Computed values

With HISS, we obtain for PtAu3 (space group C2/m) an electronic density of states near the Fermi level (within about 0.2 eV) of 0.270 states/eV per atom and an avg. Fermi velocity vF of 10.55 10⁵ m/s.
Calculations on MgLu3O (space group Pm-3m) with LDA (remark: doubtful) yield an electronic density of states near the Fermi level (within about 0.2 eV) of 0.481 states/eV per atom.
With r2SCAN, we obtain for HfIr2In (space group I4/mmm) an electronic density of states near the Fermi level (within about 0.2 eV) of 0.211 states/eV per atom, an avg. Fermi velocity vF of 9.318 10⁵ m/s, a Drude ħω_p (rms average over x, y and z) of 5.402 eV, an ωp (basal plane) of 2.404 eV, an ωp ∥ c of 8.716 eV and a ρ × λ (directional average) of 16.01 10⁻¹⁶ Ω m².
Calculations on CaAgGa2Si (space group Imm2) with HSE12+SOC yield an electronic density of states near the Fermi level (within about 0.2 eV) of 0.165 states/eV per atom.
Calculations on PbSi3C3Sn (space group Pm) (under biaxial strain of +1% in the (001) plane) with r2SCAN yield an electronic density of states near the Fermi level (within about 0.2 eV) of 0.287 states/eV per atom, a strain energy per atom of 2.161 meV/atom and a mean biaxial stress (tension positive) of 2.217 GPa.
Calculations on TiHfB2 (space group Amm2) with HSE06 yield an electronic density of states near the Fermi level (within about 0.2 eV) of 0.351 states/eV per atom, an avg. Fermi velocity vF of 5.749 10⁵ m/s, a Hill-averaged shear modulus GH of 193.0 GPa, a Hill-averaged Young's modulus of 444.8 GPa, an isotropic Poisson ratio (VRH) of 0.152 and a longitudinal sound speed in the polycrystalline material of 7.323 km/s.
With r2SCAN, we obtain for Ta2HfW3 (space group Cmmm) (same cell size and shape as Ta2NbW3) an electronic density of states near the Fermi level (within about 0.2 eV) of 0.903 states/eV per atom, a Drude ħω_p (rms average over x, y and z) of 7.274 eV and a ρ × λ (directional average) of 6.245 10⁻¹⁶ Ω m².
With PBEsol, we obtain for Zr5Si (space group R32) (same cell size and shape as Ti5Si) an electronic density of states near the Fermi level (within about 0.2 eV) of 0.838 states/eV per atom.
Calculations on IrAuIn2 (space group Pmmm) with HSE06 yield an electronic density of states near the Fermi level (within about 0.2 eV) of 0.285 states/eV per atom and an avg. Fermi velocity vF of 9.253 10⁵ m/s.
Calculations on NbAl3 (space group Pm-3m) with WC yield an electronic density of states near the Fermi level (within about 0.2 eV) of 0.552 states/eV per atom and an avg. Fermi velocity vF of 5.300 10⁵ m/s.
Calculations on Y2HfC3 (space group I4/mmm) with HSE06 yield an electronic density of states near the Fermi level (within about 0.2 eV) of 0.517 states/eV per atom.
Calculations on HfZrNbTe6 (space group P3m1) (+0.8% biaxial strain in the (0001) plane) with r2SCAN+rVV10 yield an electronic density of states near the Fermi level (within about 0.2 eV) of 0.428 states/eV per atom, a strain energy per atom of 1.182 meV/atom and a mean biaxial stress (tension positive) of 0.796 GPa.